{"compound": "Ge", "space_group": "Fd-3m", "system": "Ge-site Bi impurity at the 90-degree Shockley partial dislocation, Burgers vector 1/6⟨112⟩, line along ⟨110⟩, glide plane (111), core structure: glide set, with the double-period reconstruction, one defect per 16.1 Å of line", "method": "r2SCAN", "nearest-neighbor distance of Bi at the dislocation core, charge state +1 [Å]": 2.72, "Löwdin charge on Bi at the dislocation core in charge state +1 [e]": 0.32, "core-centre distance of the minimum-energy site, charge +1 [Å]": 4.2, "excess Voronoi volume, in the undecorated dislocation core, of the lowest-energy site for defect charge +1 [%]": 7.2}